Simulation summary

Compound; Space group; System; Theory; Remark; Result; measured
Ag1 In1 S1 Se1; I2₁2₁2₁, orthorhombic; -; vdW-DF-cx; -; enthalpy of formation -0.4 eV atom⁻¹; -
Mo1 O6 Ta3; R3, rhombohedral; +1% axial strain in the [0001] direction; PET-MAD-S 1.6 (machine-learned potential); -; cell volume per atom 11 Å³/atom; -
CoSe (cobalt monoselenide); P6₃/mmc, hexagonal; under an applied pressure of 3 GPa; PET-OMat-S (machine-learned potential); -; minimum optical phonon frequency ω_min at the Γ point (imaginary modes negative) 94.88 cm⁻¹; -
Ge1 Si6 Sn1; R3m, rhombohedral; +3.6% (0001) biaxial strain, out-of-plane dimension fixed; B3PW91; doubtful: the step to a band edge, which was taken from another method's bands, may not hold here; calculated smallest direct gap 1.030 eV; -
Al1 N2 W1; P3m1, trigonal; +3% (0001) biaxial strain, out-of-plane dimension fixed; GGA-PBE; -; "average distance from each atom to its closest neighbor 1.943 Å; shortest center-to-vertex distance in the Al coordination polyhedron 1.890 Å; distance from aluminum to the furthest atom in its first coordination sphere 1.926 Å"; -
LiMoP2O8; P21/c; -; GGA-PBE; -; enthalpy of formation -2.1 eV atom⁻¹; -
Ga1 In2 Sb3; P3m1, trigonal; -; r²SCAN; -; "elastic constant C44 21.64 GPa; Poisson's ratio (Voigt–Reuss–Hill average) 0.275; empirical-model Hv 3.615 GPa; longitudinal sound velocity vl (polycrystalline) 3.730 km s⁻¹; polycrystalline transverse sound velocity 2.077 km s⁻¹; Debye temperature from elastic constants 214.4 K"; -
Mg2 O3 Zn1; I4/mmm, tetragonal; +1.5% (001) biaxial strain, out-of-plane dimension fixed; SevenNet-0 (machine-learned potential); -; "total energy per atom referenced to zero strain 4.683 meV/atom; average in-plane stress (σxx + σyy)/2 (tensile > 0) 4.926 GPa"; -
Au (gold); Fm3̄m, cubic; -; GGA-PBEsol; -; incompressibility 176 GPa; bulk modulus 171.7 GPa (298 K, adiabatic, from single-crystal constants)
β-trisilicon tetranitride; -; -; PBE+D3(BJ); -; calculated band gap Eg 4.1 eV; Si3N4 (amorphous): band gap 5.0 eV (298 K)
Cd1 Na2 Sn1; P6₃/mmc, hexagonal; -; HSE06+D3(BJ); -; calculated band gap Eg 0.0 eV; -
Cd2 S1 Se1; P4̄m2, tetragonal; +2% axial strain in the [100] direction; GGA-PBE; -; cell volume per atom 28 Å³/atom; -